| Crystal | Symmetry | System | Theory | Substitution energy [eV] |
|---|---|---|---|---|
| IrPt2Sc4Zn | R-3m | Mg-on-Sc substitution (8-fold site), 1 in 16 | HSE06 hybrid DFT | 0.7 |
| CaGeO3 wollastonite | P-1 | Bi-on-Ge substitution (site 2 of 3), 1 in 6 | GGA-PBEsol | 3.7 |